| Formula | Symmetry | Case | Method | Remark | CBM effective mass [m0] | measured |
|---|---|---|---|---|---|---|
| tetragonal LaLuAl2O6 | #121 | - | r2SCAN | - | 0.69 | - |
| rhombohedral Na2TaNO6 | #155 | - | PBEsol | - | 2.00 | - |
| orthorhombic Al2B2N3As | #25 | under 6 GPa pressure | PBEsol | - | 0.18 | - |
| NaAgCuF4 | Pc | +4.5% shear strain between [010] and [001] | LDA | doubtful | 2.58 | - |
| trigonal W4SeTe7 | #156 | - | GLLB-SC | - | 0.50 | - |
| MgCd2Zn2O5 | R3m | - | PBE | - | 0.09 | - |
| rocksalt thallium bromide | - | - | PBE+SOC | - | 0.33 | TlBr (Pm-3m): electron mass = 0.52 m_e (polaron mass, low temperature, cyclotron resonance) |
| tetragonal BaPbSn2O6 | #123 | - | r2SCAN | - | 0.25 | - |
| monoclinic Sn3ZnO4 | #8 | - | PBEsol | doubtful | 1.90 | - |
| tetragonal Pb2HfSnO6 | #107 | - | AM05 | - | 0.31 | - |
| trigonal ZnAl2SiO6 | #164 | under 4.5 GPa pressure | PBE+D3(BJ) | - | 0.43 | - |
| hexagonal boron nitride | #194 | - | vdW-DF-C09 | - | 0.54 | - |